First-principles data

When alpha-caesium antimony chloride in No. 150 ((11$\bar{2}$0) biaxial strain, ε = -1.5%) is calculated with BLYP, the electron effective mass is 1.03 m_e.

When Na$_{2}$Sn$_{2}$O$_{3}$ in No. 166 is calculated with LDA, the electron effective mass is 0.25 m_e.

We ran r2SCAN on tetragonal barium metatitanate (+1% [100] uniaxial strain) and found that its electron effective mass is 0.67 m_e. In the lab, unstrained BaTiO3 (P4mm) shows an electron mass of 6.5 m_e.

When ordered Cd$_{0.5}$Zn$_{0.5}$Se in No. 156 (+1.5% [0001] uniaxial strain) is calculated with PBEsol+D3(BJ)+SOC, the electron effective mass is 0.06 m_e.

When c-diindium trioxide is calculated with r2SCAN, the electron effective mass is 0.20 m_e. In experiments on In2O3 (Ia-3), the electron mass is 0.3 m_e (cubic).

We ran PBEsol on InGa$_{2}$P$_{3}$ in No. 119 (applied [100]–[001] shear of +6.75%) and found that its electron effective mass is 0.18 m_e.

We ran rev-vdW-DF2 on MgGeTe$_{3}$ in No. 6 (remark: doubtful: the gap is so narrow that the bands may be inverted) and found that its electron effective mass is 0.27 m_e.

When a 2D form of PbSnO$_{2}$ (biaxially strained in plane by +0.8%) is calculated with WC, the electron effective mass is 0.79 m_e.